Computed values

Task: estimate the r²SCAN with semicore states result for an O atom (bonded to 2 In and 1 Ga at 1.80 to 2.27 Å) in amorphous InGaZnO4 of low density (5.53 g/cm³) (defect-free, quenched sample 4) (remark: such values missed their lab check; a learned potential made the glass).
Answer: ¹⁷O QCC (C_Q) 5.12 MHz